First-principles data

Formula & Space group & Case & Theory & Remark & Result \\
\hline
Ba4P2O & Cmce & electrons & HSE06 + SOC & - & Seebeck coefficient α for a doping density of 1e+18/cm³ at 900 K -560 uV/K; Seebeck coefficient α for a doping density of 1e+19/cm³ at 900 K -363 uV/K; Seebeck coefficient α for a doping density of 1e+20/cm³ at 900 K -178 uV/K; Seebeck coefficient α for a doping density of 1e+21/cm³ at 900 K -73 uV/K \\
Bi2Ca2Sr2Se & I4/mmm, No. 139 & positive charge carriers (holes) & r2SCAN + SOC & The undoped crystal's own electrons and holes change the coefficient by 10 μV/K or more up to 10¹⁸ per cm³ at 900 K, and the second set's often at heavier doping and lower temperature too. Those values hang on the gap, and on giving electrons and holes the same relaxation time. r2SCAN usually makes a gap too narrow. HSE06 gives these bands a gap of 0.48 eV & Seebeck coefficient α for a doping density of 1e+18/cm³ at 900 K 213 uV/K; Seebeck coefficient α for a doping density of 1e+19/cm³ at 900 K 335 uV/K; Seebeck coefficient α for a doping density of 1e+20/cm³ at 900 K 176 uV/K; Seebeck coefficient α for a doping density of 1e+21/cm³ at 900 K 49 uV/K \\
SnSe2 & R-3m & electrons & HSE06 + SOC & - & Seebeck coefficient α for a doping density of 1e+18/cm³ at 900 K -422 uV/K; Seebeck coefficient α for a doping density of 1e+19/cm³ at 900 K -400 uV/K; Seebeck coefficient α for a doping density of 1e+20/cm³ at 900 K -214 uV/K; Seebeck coefficient α for a doping density of 1e+21/cm³ at 900 K -71 uV/K \\
AlAg2F5 & Immm, No. 71 & positive charge carriers (holes) & r2SCAN + SOC & The holes are so heavy that they may hop rather than move in bands, which the calculation assumes & Seebeck coefficient α for a doping density of 1e+18/cm³ at 900 K 882 uV/K; Seebeck coefficient α for a doping density of 1e+19/cm³ at 900 K 684 uV/K; Seebeck coefficient α for a doping density of 1e+20/cm³ at 900 K 486 uV/K; Seebeck coefficient α for a doping density of 1e+21/cm³ at 900 K 289 uV/K \\
MgCd3Te4 & Amm2 & holes & HSE06 + SOC & - & Seebeck coefficient α for a doping density of 1e+18/cm³ at 900 K 634 uV/K; Seebeck coefficient α for a doping density of 1e+19/cm³ at 900 K 436 uV/K; Seebeck coefficient α for a doping density of 1e+20/cm³ at 900 K 244 uV/K; Seebeck coefficient α for a doping density of 1e+21/cm³ at 900 K 88 uV/K \\
CsBO2 & R-3c, No. 167 & conduction electrons & r2SCAN + SOC & - & Seebeck coefficient α for a doping density of 1e+18/cm³ at 900 K -557 uV/K; Seebeck coefficient α for a doping density of 1e+19/cm³ at 900 K -360 uV/K; Seebeck coefficient α for a doping density of 1e+20/cm³ at 900 K -175 uV/K \\
AgTlI2 & I4/mcm, No. 140 & conduction electrons & r2SCAN + SOC & - & Seebeck coefficient α for a doping density of 1e+18/cm³ at 900 K -562 uV/K; Seebeck coefficient α for a doping density of 1e+19/cm³ at 900 K -366 uV/K; Seebeck coefficient α for a doping density of 1e+20/cm³ at 900 K -180 uV/K \\
Si7C & P-43m, No. 215 & conduction electrons & r2SCAN + SOC & The undoped crystal's own electrons and holes change the coefficient by 10 μV/K or more up to 10¹⁹ per cm³ at 300 K, up to 10²⁰ at 600 K and up to 10²⁰ at 900 K, and the second set's often at heavier doping and lower temperature too. Those values, of which some even have their sign reversed, hang on the overlap, and on giving electrons and holes the same relaxation time. r2SCAN can close a real gap. HSE06 gives these bands a gap of 0.20 eV & Seebeck coefficient α for a doping density of 1e+18/cm³ at 900 K 53 uV/K; Seebeck coefficient α for a doping density of 1e+19/cm³ at 900 K 47 uV/K; Seebeck coefficient α for a doping density of 1e+20/cm³ at 900 K -15 uV/K; Seebeck coefficient α for a doping density of 1e+21/cm³ at 900 K -78 uV/K \\